DD-PBE0 on HSE06 geometries gives substitutional Rh on the Ga site (Rh_{Ga}) in wurtzite GaN (charge 0, spin 1, about C3v symmetry, nucleus: Rh with 4 N at 1.99 to 2.07 Å, part of the defect and with the most spin) (remark: transition-metal guests' couplings missed their lab check; the orbital term is left out, and may be large) a ¹⁰³Rh isotropic hyperfine coupling constant A_iso of 39.6 MHz and an anisotropic ¹⁰³Rh hyperfine constant b (A∥ = a + 2b) of 16.2 MHz.